1. SnS-type PbSnSSe monolayer in which Sn and Se sit on the upper side and Pb and S on the lower side, relaxed from a polar initial structure: r2SCAN+rVV10 (remark: not checked against measurements) Pb-Se bond length (5-coordinated Pb) 2.75 angstrom, minimum Pb–S distance for 5-fold coordinated Pb 2.89 angstrom, largest Pb-S separation within the 5-atom coordination shell of Pb 3.15 angstrom, Sn-S bond length (5-coordinated Sn) 2.58 angstrom, minimum Sn–Se distance for 5-fold coordinated Sn 2.88 angstrom, largest Sn-Se separation within the 5-atom coordination shell of Sn 3.14 angstrom